crystal & case & method & remark & ⁶⁷Zn C_Q [MHz] \\
\hline
a-InZnO (In:Zn = 1:3) & Zn atom (bonded to 4 O and 1 H; to 4 O without the defect; 1.90 Å from the defect) at interstitial H (charge -1; as H on metal; nearest metals Zn at 1.8 Å, Zn at 1.9 Å, In at 2.1 Å, Zn at 2.9 Å and Zn at 3.0 Å) & LAK on r2SCAN geometries & such values missed their lab check; a learned potential made the glass; usually not the lowest form at this charge; the sign means little, as η is near 1 & 10.8 \\